First-principles data

| formula | case | theory | remark | NQCC C_Q for Ga-71 [MHz] |
|---|---|---|---|---|
| InGaZnO4 in the amorphous phase | Ga atom (bonded to 4 O; 3.22 Å from the defect) at interstitial H (charge -1; as a hydroxyl; nearest metals Zn at 2.3 Å, Ga at 2.3 Å, In at 2.6 Å, Ga at 2.7 Å and Ga at 3.2 Å) | HSE06 on r2SCAN geometries | such values missed their lab check; a learned potential made the glass; it may ionize in a larger cell; metals trap two of the electrons, and in HSE06 such forms are almost never as stable as charge +1; includes a lasting rearrangement of the glass | -17.4 |